Computed values

At the mBEEF level, a neutral Au interstitial in Au3Ag7Zn (P3) (33-atom cell, from the pure elements) (remark: doubtful: it includes the strain energy of another functional's geometry) shows a formation energy E_f of -0.5 eV.
At the r²SCAN+SOC level, the Se_Si⁰ defect in a sheet of SiSbSe3 (30-atom host supercell, chemical potentials taken from the elemental phases) (remark: doubtful: it includes the strain energy of another functional's geometry) shows a formation energy E_f of 2.1 eV.
According to PBEsol, the C_i⁰ defect in Zr2AuAg (P4mm) (32-atom host supercell, chemical potentials taken from the elemental phases) has a formation energy E_f of 0.7 eV.
At the LDA level, the V_Al⁰ defect in Ca5Mg4Al (P4/mmm) (40-atom host supercell, chemical potentials taken from the elemental phases) (remark: doubtful: it includes the strain energy of another functional's geometry) shows a formation energy E_f of 0.8 eV.